Calculated properties

According to PET-OMat-S (machine-learned potential), neutral V(Cu) in CuAu2Te4 [C2/m, #12] (28-atom supercell, referenced to the pure elements) has a formation energy of -0.25 eV. According to MACE-MPA-0 (machine-learned potential), neutral v(Cd) in a sheet of VCdI4 (36-atom supercell, referenced to the pure elements) has a formation energy of 0.58 eV.